First-principles data

Si diffusion along the (11-21)[1-100] symmetric tilt grain boundary in hcp Ru; r²SCAN (remark: this method missed its lab check); vacancy-mediated migration barrier of substitutional Si on Ru sites along [1-100], as an Si–vacancy pair: 1.39 eV; vacancy-mediated migration barrier of substitutional Si on Ru sites along [11-2-6], as an Si–vacancy pair: 1.46 eV